Computed values

transition-state theory on rev-vdW-DF2//r2SCAN+rVV10 run on noncrystalline SiO2 with a mixed termination of Me3SiO (2.1 per nm²) and OH (2.1 per nm²), etch step (*O)3Si(OH) + HF(g) → (*O)2SiF(OH) + *OH (HF breaking the Si-O back bond), at the Si that starts bonded to O at 1.60, O at 1.61, O at 1.62 and O at 1.65 Å, whose 1.60 Å bond breaks, 1.45 nm² cell (remark: r2SCAN+rVV10 missed its lab check on barriers; one patch of a glass that a learned potential made; one site of one small amorphous model) finished: log10 of the rate of crossing the barrier in s⁻¹ (from the gas at 1 Torr, per free site, 25 °C) = -13.9, log10 of the rate of crossing the barrier in s⁻¹ (from the gas at 1 Torr, per free site, 250 °C) = -7.1, log10 of the rate of crossing the barrier in s⁻¹ (from the gas at 1 Torr, per free site, 600 °C) = -3.4, log10 of the rate constant of crossing the barrier in s⁻¹ (from the adsorbed state, 25 °C) = -10.2, log10 of the rate constant of crossing the barrier in s⁻¹ (from the adsorbed state, 250 °C) = -0.6, log10 of the rate constant of crossing the barrier in s⁻¹ (from the adsorbed state, 600 °C) = 4.5